As₄CaMgZn₄ (space group P2/m), +2.25% shear strain between [100] and [010] / PET-MAD-S 1.6+D3(BJ) (machine-learned potential) (remark: without LO-TO splitting) / highest phonon wavenumber at q = 0 (without LO–TO splitting) 236 cm-1
AlAs₈Ga₄In₃ (space group Pm), -2% biaxial strain in the (001) plane / DFT (PBE) / maximum first-shell In–neighbour separation r_max 2.664 Å / strain along the (001) plane normal 1.283 %
LiNiO2 (space group Imma) / DFT (PBE) / magnetic moment 0.07 μB per atom
BrClIn₂ (space group R3̄m) / WC (remark: without LO-TO splitting) / highest phonon wavenumber at q = 0 (without LO–TO splitting) 124 cm-1